Within PBEsol ΔSCF on r²SCAN+rVV10 geometries, a surface Pd atom (bonded to 9 Pd, and to C of the adsorbate; 0.2 Å above the adsorbate-free surface's top heavy atom; one of 2 alike) beside reacted GaEt3 (split into C2H5Ga (on Pd) and 2 × C2H5 (on Pd)) on bare Pd(111) surface (coverage 0.95 per nm²) (remark: its lab check passed, but had no case like this; other products may be lower) is found to have an EB(Pd 3d5/2) (EF = 0, calibrated to one experimental line) of 335.77 eV and a XPS chemical shift of Pd 3d5/2 from the substrate component of 0.68 eV.